Calculated properties

crystal, system, theory, remark, only stable charge state within the gap of amorphous InGaZn₄O₇ [e]
interstitial-type H defect near the boundary of non-crystalline Al₂O₃ on non-crystalline InGaZn₄O₇, "4.0 Å into the amorphous Al2O3 from interface 1, bonded to 1 O at charge +1, bonded to 2 Al at charge -1", HISS, one site in one model; shallow levels aren't counted, 1
defect complex of an oxygen vacancy and an added hydrogen atom near the a-HfO₂/a-InGaZn₄O₇ heterointerface, 5.4 Å into the amorphous HfO2 from interface 1, r2SCAN, one site in one model; shallow levels aren't counted; the passivant doesn't stay bonded at the defect; the defect moves or rebonds away from this site, 3